Simulation summary

Formula	Case	Method	Remark	σ<sub>ion</sub> (total, electron impact, 50 eV) [Å²]	σ<sub>ion</sub> (total, electron impact, 70 eV) [Å²]	σ<sub>ion</sub> (total, electron impact, 100 eV) [Å²]	σ<sub>ion</sub> (total, electron impact, 200 eV) [Å²]	σ<sub>ion</sub> (total, electron impact, 500 eV) [Å²]	σ<sub>ion</sub> (total, electron impact, 1000 eV) [Å²]
gaseous P(OH)2	name: dihydroxophosphorus	binary-encounter-Bethe (BEB) theory on Hartree-Fock orbitals with an ωB97M-V threshold	not checked against measurements	6.13	6.64	6.60	5.43	3.28	2.01
gaseous TiCl(NH2)2	name: diamidochlorotitanium	binary-encounter-Bethe (BEB) theory on Hartree-Fock orbitals with an ωB97M-V threshold	not checked against measurements; Hartree-Fock's electronic state may differ from DFT's	11.2	11.9	11.6	9.29	5.51	3.36